Compound  Space group  Case  Theory  Result
AlV4MgC2  P-6m2, No. 187  (11-20)-oriented surface, 7.3 Å slab  DFT-PBEsol  surface energy 2.9 J m⁻²
NbCs2SeCl5  I4mm, No. 107  (100)-oriented surface, 3.6 Å slab  DFT (LDA)  IP 6.3 eV